distrontium iridium tetroxide (I4_1/acd) was studied in r2SCAN, where its DOS-weighted average phonon frequency ω_av equals 278 cm⁻¹, its Debye temperature from the first moment of the phonon density of states equals 533 K, its largest gap in the vibrational density of states (VDOS) equals 70 cm⁻¹, its phonon zero-point energy E_ZP equals 51.7 meV per atom and its isochoric specific heat capacity (298 K) equals 0.339 J/(g K).
Within r2SCAN, Ba2Nb5O9 (P4/mmm) is found to have a centroid of the Ba-projected phonon DOS of 101 cm⁻¹, a centroid of the Nb-projected phonon DOS of 227 cm⁻¹ and a centroid of the O-projected phonon DOS of 412 cm⁻¹.
dicobalt nitride (Pnnm) was studied in r2SCAN, where its centroid of the Co-projected phonon DOS equals 197 cm⁻¹ and its centroid of the N-projected phonon DOS equals 492 cm⁻¹.
ZrFe4P2 (P4_2/mnm) was studied in r2SCAN, where its centroid of the Zr-projected phonon DOS equals 146 cm⁻¹, its centroid of the Fe-projected phonon DOS equals 206 cm⁻¹ and its centroid of the P-projected phonon DOS equals 312 cm⁻¹.
Li8GeO6 (P63cm) was studied in r2SCAN, where its centroid of the Li-projected phonon DOS equals 445 cm⁻¹, its centroid of the Ge-projected phonon DOS equals 299 cm⁻¹ and its centroid of the O-projected phonon DOS equals 426 cm⁻¹.
NiS2O6F2 (P-3) was studied in r2SCAN+U+rVV10, where its centroid of the Ni-projected phonon DOS equals 217 cm⁻¹, its centroid of the S-projected phonon DOS equals 696 cm⁻¹, its centroid of the O-projected phonon DOS equals 536 cm⁻¹ and its centroid of the F-projected phonon DOS equals 365 cm⁻¹.
CuHg2AlS4 (I-4) was studied in r2SCAN, where its centroid of the Cu-projected phonon DOS equals 112 cm⁻¹, its centroid of the Hg-projected phonon DOS equals 56 cm⁻¹, its centroid of the Al-projected phonon DOS equals 321 cm⁻¹ and its centroid of the S-projected phonon DOS equals 257 cm⁻¹.
Within r2SCAN, Li4RuH6 (R-3c) is found to have a centroid of the Li-projected phonon DOS of 308 cm⁻¹, a centroid of the Ru-projected phonon DOS of 184 cm⁻¹ and a centroid of the H-projected phonon DOS of 1041 cm⁻¹.
Gd3(BO3)2F3 (C2/c) was studied in r2SCAN, where its centroid of the Gd-projected phonon DOS equals 136 cm⁻¹, its centroid of the B-projected phonon DOS equals 892 cm⁻¹, its centroid of the O-projected phonon DOS equals 507 cm⁻¹ and its centroid of the F-projected phonon DOS equals 254 cm⁻¹.
Within r2SCAN, triclinic cupric tungstate is found to have a centroid of the Cu-projected phonon DOS of 198 cm⁻¹, a centroid of the W-projected phonon DOS of 193 cm⁻¹ and a centroid of the O-projected phonon DOS of 478 cm⁻¹.
Within r2SCAN, lanthanum oxysulphide (P6_3/mmc) is found to have a centroid of the La-projected phonon DOS of 137 cm⁻¹, a centroid of the O-projected phonon DOS of 346 cm⁻¹ and a centroid of the S-projected phonon DOS of 205 cm⁻¹.
Within r2SCAN+rVV10, Ag2SiTe3 (Cc) is found to have a centroid of the Ag-projected phonon DOS of 78 cm⁻¹, a centroid of the Si-projected phonon DOS of 302 cm⁻¹ and a centroid of the Te-projected phonon DOS of 108 cm⁻¹.
K2NiF4-type Ba2ZrO4 was studied in r2SCAN, where its centroid of the Ba-projected phonon DOS equals 100 cm⁻¹, its centroid of the Zr-projected phonon DOS equals 232 cm⁻¹ and its centroid of the O-projected phonon DOS equals 333 cm⁻¹.
KAg2FeV2O8 (P-3) was studied in r2SCAN+U, where its centroid of the K-projected phonon DOS equals 99 cm⁻¹, its centroid of the Ag-projected phonon DOS equals 85 cm⁻¹, its centroid of the Fe-projected phonon DOS equals 232 cm⁻¹, its centroid of the V-projected phonon DOS equals 405 cm⁻¹ and its centroid of the O-projected phonon DOS equals 407 cm⁻¹.
TlSb3F18 (P-3) was studied in r2SCAN+rVV10, where its centroid of the Tl-projected phonon DOS equals 117 cm⁻¹, its centroid of the Sb-projected phonon DOS equals 240 cm⁻¹ and its centroid of the F-projected phonon DOS equals 322 cm⁻¹.
Within r2SCAN, NbCuGa2 (P4/mmm) is found to have a centroid of the Nb-projected phonon DOS of 192 cm⁻¹, a centroid of the Cu-projected phonon DOS of 134 cm⁻¹ and a centroid of the Ga-projected phonon DOS of 169 cm⁻¹.
Within r2SCAN, Cu2ZnSiSe4 (Pmn21) is found to have a centroid of the Cu-projected phonon DOS of 122 cm⁻¹, a centroid of the Zn-projected phonon DOS of 138 cm⁻¹, a centroid of the Si-projected phonon DOS of 350 cm⁻¹ and a centroid of the Se-projected phonon DOS of 163 cm⁻¹.
YNbN2 (P6_3/mmc) was studied in r2SCAN, where its DOS-weighted average phonon frequency ω_av equals 373 cm⁻¹, its Debye temperature from the first moment of the phonon density of states equals 715 K, its largest gap in the vibrational density of states (VDOS) equals 165 cm⁻¹, its phonon zero-point energy E_ZP equals 69.3 meV per atom and its isochoric specific heat capacity (298 K) equals 0.358 J/(g K).
Within r2SCAN, Bi2GeO5 (Cmc2_1) is found to have a centroid of the Bi-projected phonon DOS of 105 cm⁻¹, a centroid of the Ge-projected phonon DOS of 290 cm⁻¹ and a centroid of the O-projected phonon DOS of 403 cm⁻¹.
Within r2SCAN+rVV10, tetragonal thallium monoselenide (I4/mcm) is found to have a DOS-weighted average phonon frequency ω_av of 88 cm⁻¹, a Debye temperature from the first moment of the phonon density of states of 169 K, a largest gap in the vibrational density of states (VDOS) of 32 cm⁻¹, a phonon zero-point energy E_ZP of 16.4 meV per atom and an isochoric specific heat capacity (298 K) of 0.173 J/(g K). In experiments on it, the Debye temperature is 180 K (tetragonal).
Within r2SCAN, titanium monosilicide (Cmcm) is found to have a centroid of the Ti-projected phonon DOS of 248 cm⁻¹ and a centroid of the Si-projected phonon DOS of 344 cm⁻¹.
Ti3O3N2 (Cmc21) was studied in r2SCAN, where its centroid of the Ti-projected phonon DOS equals 297 cm⁻¹, its centroid of the O-projected phonon DOS equals 438 cm⁻¹ and its centroid of the N-projected phonon DOS equals 523 cm⁻¹.
Within r2SCAN, TiW7 (P4/mmm) is found to have a centroid of the Ti-projected phonon DOS of 287 cm⁻¹ and a centroid of the W-projected phonon DOS of 163 cm⁻¹.
Within r2SCAN+rVV10, CaSnS2 (P2_1/m) is found to have a centroid of the Ca-projected phonon DOS of 181 cm⁻¹, a centroid of the Sn-projected phonon DOS of 86 cm⁻¹ and a centroid of the S-projected phonon DOS of 201 cm⁻¹.